| Crystal | Symmetry | Case | Method | Remark | Result |
|---|---|---|---|---|---|
| Co3Ga2Al | No. 123 | (110) surface, 4.0 Å thick film | HSE06 hybrid DFT | - | calculated Eg 0.00 eV |
| ordered Ga0.5Al0.5Te0.5Se0.5 | No. 156 | neutral Te on the Se site (site 1 of 4), 48-atom supercell, elemental reference states | DFT-LDA | doubtful: it includes the strain energy of another functional's geometry | defect formation enthalpy ΔHf 0.28 eV |
| Rb2PdBr2ClI | No. 38 | - | r2SCAN meta-GGA | doubtful | hole effective mass mh* harmonically averaged over directions 2.455 mₑ |
| ordered AgAl0.75In0.25Se2 | No. 5 | - | PET-OMat-S (machine-learned potential) | - | volume 26.2 Å³/atom |
| La2Au3AgAl4 | No. 115 | - | r2SCAN meta-GGA | - | lattice constant a 4.459 Å; unit-cell parameter c 10.50 Å; density 8.625 g cm⁻³; average nearest-neighbour interatomic distance 2.740 Å; mean Ag–neighbor distance (4 nearest neighbors) 2.614 Å |
| Cd5ZnS6 | No. 6 | - | BEEF-vdW | - | calculated maximum gap around the Fermi energy 1.276 eV; calculated electronic gap between occupied and empty levels 1.276 eV |
| Sc3Rh2Pt | No. 123 | - | DFT (PBEsol) | - | ΔEf -1.07 eV atom⁻¹ |
| CrGaAl2 | I4/mmm | Ti substituting for Cr, 1 in 8 | DFT (PBEsol) | doubtful | total spin moment ms of the cell 1.483 μ_B |
| ZrTi2InB | No. 10 | substitutional Nb on the Zr site, 1 of 6 replaced | GAM | - | density of states within about 0.4 eV of the Fermi energy 0.656 states/eV per atom |
| ordered Ge0.4Si0.6 | No. 15 | - | MACE-MPA-0 (machine-learned potential) | - | volume 21.4 Å³/atom |
| W3SnS7Se | P3m1 | neutral W vacancy (site 2 of 3), 36-atom cell, from the pure elements | r²SCAN+rVV10 | - | defect formation enthalpy ΔHf 5.36 eV |
| Au4CuGa2 | No. 55 | (110) surface, 10.9 Å thick film | BEEF-vdW | doubtful: it includes the strain energy of another functional's geometry | surface energy σ 0.69 J m-2 |
| GaAlB2P4 | Cm | - | optB88-vdW | - | hole effective mass mh* harmonically averaged over directions 0.296 mₑ |
| Ti2Ag5 | I4/mmm | (110) surface, 10.2 Å film | WC | - | density of states within about 0.2 eV of the Fermi energy 0.706 states/eV per atom |
| Zr2TiN | P63/mmc | - | HSE06 hybrid DFT | - | density of states within about 0.2 eV of the Fermi energy 0.460 states/eV per atom |
| AlB2-type VB2 | No. 191 | substitutional Al on the B site, 1 of 16 replaced | N12 | - | substitution energy 4.59 eV |